First-principles data

Within DFT (PBEsol), the (0 1 0) surface plane of NiVTe4 (space group #11) (film 5.4 angstroms in thickness) is found to have a mean distance to the nearest neighbour of 2.469 Å, a distance between the film's outermost nuclei of 4.296 Å and a shortest distance between two atoms of 2.297 Å.
Within r2SCAN+D4, the (10-10) surface of wurtzite GaN (space group P63mc) (5.5 Å film) (remark: doubtful: it includes the strain energy of another functional's geometry) is found to have a surface energy of 1.94 J/m².
V3SnO8 (space group Immm) was studied in DFT (PBE), where its density equals 5.189 g/cm³, its mean distance to the nearest neighbour equals 1.948 Å, its lattice constant a equals 5.975 Å, its lattice constant b equals 6.510 Å, its lattice constant c equals 6.574 Å and its mean distance from V to its 6 nearest neighbours equals 1.946 Å.
Neutral antisite W on the Al sublattice (W_Al) (site 4 of 5) in ordered W0.5Mo0.5Al5 (space group #149) (36-atom supercell, elemental reference states) was studied in DFT (PBE), where its defect formation energy equals 0.97 eV.
The (1 1 0) surface plane of WMo6 (space group #12) (film 12.9 angstroms in thickness) was studied in DFT (PBEsol), where its surface energy equals 3.37 J/m².
Within DFT (PBE), a (11-20)-oriented slab of AsP (ca. 9 Å thick) (remark: doubtful: the gap is so narrow that the bands may be crossed or inverted) is found to have a computed band gap of 0.10 eV.
Within DFT (PBEsol), a neutral missing Na atom (v_Na) (site 3 of 4) in Na6AsPSe8 (space group #81) (32-atom supercell, elemental reference states) is found to have a defect formation energy of 2.53 eV.
ordered BeBr0.5Cl1.5 (space group #8) was studied in r2SCAN+D3(BJ), where its mean electron mass equals 0.60 electron masses.
Fe3CoPdNi (space group Amm2) was studied in EAM (force field), where its volume equals 12.1 Å³ per atom.
Ti6Si6C11As (space group #8) (dopants far apart) was studied in DFT (PBE), where its computed widest gap near the Fermi level equals 0.739 eV and its computed gap between filled and empty levels equals 0.044 eV.
Within r2SCAN meta-GGA, a S-for-As substitution (S_As) (site 3 of 4) in GaAl5As6 (space group #25) (site fraction 1/24) (remark: doubtful) is found to have a substitution energy of 0.39 eV.
CoCuSi2 (space group #26) was studied in PET-OMat-S (machine-learned potential) (remark: doubtful: it relaxed to a cell whose proportions differ from the given one's by over 8%), where its bulk modulus equals 144 GPa.
Within PBE+D3(BJ), a Sb-for-S substitution (Sb_S) (next to 1 S and 1 Se) in SeS (space group #3) (Sb doping level: 16.7%) is found to have a lattice constant a of 4.932 Å, a lattice constant b of 4.092 Å, a lattice constant c of 7.089 Å, a mean distance from the doped site to its 2 nearest neighbours of 2.608 Å and a change in volume per atom of -1.333 %.
GeSi2 (space group C2/m) was studied in GLLB-SC, where its computed band gap equals 0.74 eV.
The (0 0 1) surface plane of anticotunnite Na2S (film 12.5 angstroms in thickness) was studied in RPBE, where its ionization potential equals 3.80 eV.
Within DFT (PBE), Ti2CSn MAX phase (space group #194) is found to have a volume of 15.1 Å³ per atom.
Mg2CuAg3 (space group #166) was studied in WC (remark: doubtful: the cell and its end members may not have kept one structure), where its energy of mixing from MgCu2 and MgAg2 in the Fd-3m structure equals 22.74 meV/atom.
Within DFT (PBEsol), the (11-20) surface plane of CoCu (space group #187) (film 8.6 angstroms in thickness) is found to have a mean distance to the nearest neighbour of 2.368 Å, a distance between the film's outermost nuclei of 7.380 Å and a shortest distance between two atoms of 2.280 Å.
HfZr2N3 (space group #164) was studied in MACE-MPA-0 (machine-learned potential), where its bulk modulus equals 259 GPa.
Within HSE06 hybrid DFT, the (0001) surface plane of rh-In2O3 (film 4.8 angstroms in thickness) is found to have an ionization potential of 6.54 eV. Experimentally, In2O3 (Ia-3) has an ionisation energy of 8.15 eV.
A P-for-O substitution (P_O) (next to 3 Cd and 1 Zn) in MgCdZn2O4 (space group #160) (P doping level: 25%) was studied in DFT (PBEsol), where its computed gap between filled and empty levels equals 0.000 eV.
Within SCAN, the (1 1 0) surface plane of WGeSi (space group #107) (film 11.5 angstroms in thickness) (remark: doubtful) is found to have a density of states within about 0.2 eV of the Fermi level of 0.538 states/eV per atom.
Within DFT-LDA, the (0 1 0) surface plane of ordered Sn0.5Si0.5O2 (space group #65) (film 9.6 angstroms in thickness) is found to have a mean distance to the nearest neighbour of 1.831 Å, a distance between the film's outermost nuclei of 8.674 Å and a shortest distance between two atoms of 1.710 Å.
Within r2SCAN meta-GGA, a Ta-for-Nb substitution (Ta_Nb) in TiNbAlC (space group #164) (site fraction 1/8) is found to have a lattice constant a of 3.077 Å, a lattice constant c of 13.86 Å, a mean distance from the doped site to its 3 nearest neighbours of 2.164 Å and a change in volume per atom of -0.120 %.
A neutral H interstitial (H_i) in Si2CO6 (space group #5) (36-atom supercell, elemental reference states) was studied in MACE-MPA-0 (machine-learned potential), where its defect formation energy equals 0.41 eV.
In2V2O3S3 (space group #5) was studied in HSE03, where its largest spin moment on one atom equals 1.461 μB.
The (1 0 0) surface plane of ScNbO4 (space group #31) (film 5.1 angstroms in thickness) was studied in DFT (PBEsol), where its ionization potential equals 6.68 eV.
Ruddlesden-Popper Ba2PbO4 (space group I4/mmm) was studied in DFT (PBE), where its computed smallest direct gap equals 1.518 eV.
The (11-20) surface plane of ordered Rb0.5K0.5H (space group #166) (film 4.1 angstroms in thickness) was studied in HSE06+D3(BJ), where its ionization potential equals 4.12 eV.
A N-for-O substitution (N_O) (site 3 of 4) in LaB2O4Cl (space group #2) (site fraction 1/16) was studied in HSE06@PBE, where its computed widest gap near the Fermi level equals 4.163 eV, its computed gap between filled and empty levels equals 2.411 eV, its net spin moment of the cell equals 1 μB and its largest spin moment on one atom equals 0.285 μB.
RuCoNiSi6 (space group #44) was studied in DFT (PBE), where its density of states within about 0.2 eV of the Fermi level equals 0.380 states/eV per atom.
Within r2SCAN meta-GGA, a neutral Rb vacancy in Rb2PdAgF6 (space group I4/mmm) (30-atom cell) (remark: doubtful: this method may have relaxed the cell to another structure than the given one) is found to have a density of states within about 0.4 eV of the Fermi level of 0.232 states/eV per atom.